First-principles data

Formula, Space group, Method, Result
monoclinic NbNi3Se5, P2_1/m, r²SCAN+rVV10, largest atomic moment 1.08 μB; magnetisation 0.03 T; size of the spin polarisation at Fermi level 31 %
monoclinic SrLaFeWO6, P2_1/m, r²SCAN+U, largest atomic moment 3.40 μB; magnetisation 0.00 T; lead of parallel spins over the best other order -48 meV per magnetic atom